DFT results

Li2TeF6(11-20) surface (P-31m, no. 162) (10.1-Å-thick slab) was studied in PBEsol, where its avg. NN distance rNN equals 1.882 angstrom, its film thickness measured between the outermost atomic centers equals 9.957 angstrom and its min. internuclear distance equals 1.695 angstrom.
HfZrTa4Mo2C6 (Pm) was studied in r²SCAN+SOC, where its near-Fermi-level density of states (DOS, window half-width ≈ 0.4 eV) equals 0.259 states/eV per atom.
Within r2SCAN, the calcium magnesium cadmium telluride CaMg2CdTe4 (I4/mmm, no. 139) is found to have an average volume per atom of 29 Å³/atom.
Neutral magnesium on the indium site in intermetallic Mg2NbIn (P4/mmm, no. 123) (pure-element reservoirs, 32-atom supercell) was studied in r²SCAN+SOC, where its defect formation enthalpy ΔHf equals 0.9 eV.
Within LDA, the (110) surface of ScAgZn2 (Fm-3m) (18.0 Å film) is found to have a calculated Eg of 0.0 eV.
Within PET-OMat-S (machine-learned potential), Ga2In2N3As(010) surface (Cm, no. 8) (3.4-Å-thick slab) is found to have a surface energy of 0.4 J/m^2.
intermetallic HfPdZn4(110) surface (P4/mmm, no. 123) (10.6-Å-thick slab) was studied in r2SCAN, where its work function φ equals 4.3 eV.
Within PBEsol, the magnesium zinc tungsten nitride MgZn3W4N8 (C2/m, no. 12) is found to have a harmonic average of the effective mass of holes over crystal directions of 0.577 m_0 and an alloy formation enthalpy from the P63/mmc parent compounds MgWN2 and ZnWN2 of -2.194 meV per atom.